r2SCAN+rVV10 gives an adsorbed tantalum cluster of 6 atoms on single-layer MoTe2 (energetically preferred 3D or upright adsorption geometry) (remark: the program warned about an electronic state) a shortest intracluster Ta–Ta distance of 2.60 Å, a closest contact with a surface Te atom of 2.73 Å, a net atomic charge summed over the cluster, Bader method of 1.47 e, a net Hirshfeld spin moment of the cluster of 1.5 μB and a cluster–support adhesion energy, E_adh (gas-phase cluster fixed in the adsorbed geometry as reference, positive for binding) of 6.13 eV. r2SCAN+rVV10 gives a 6-atom Ta cluster on bare ZrN(100) (lowest heaped or upright form) (remark: the program warned about an electronic state) a shortest intracluster Ta–Ta distance of 2.54 Å, a closest contact with a surface N atom of 2.09 Å, a net atomic charge summed over the cluster, Bader method of 0.01 e, a net Hirshfeld spin moment of the cluster of 1.4 μB and a cluster–support adhesion energy, E_adh (gas-phase cluster fixed in the adsorbed geometry as reference, positive for binding) of 13.88 eV.